compound; space group; case; method; remark; result
MnV4Co2Pd; I4/mmm; -; PBEsol+DMFT; -; "largest lasting moment of a d shell in the paramagnet 0.818 μB; largest instantaneous moment of a d shell 1.988 μB; mass enhancement of the quasiparticles 2.001"
Cd2Al2SiGeO8F2; C2; -1.6% uniaxial strain along [010]; PBEsol; -; volume 10.9 Å³ per atom
Co7LiCu4; Pmm2; -; SevenNet-0 (machine-learned potential); -; bulk modulus 142 GPa
ordered Be2MgSe0.5Te2.5; Cm, no. 8; -; LAK; doubtful; electron effective mass 0.41 electron masses